CSi7 [Amm2], biaxially strained by -1.2% in the (100) plane by LAK => density of states within about 0.2 eV of the Fermi level 0.038 states/eV per atom
Cu2Cl3 (copper chloride) [R-3c] by DFT (LDA) => density of states within about 0.2 eV of the Fermi level 0.925 states/eV per atom, spin polarisation near the Fermi level -28.73 %, largest spin moment on one atom 0.233 μB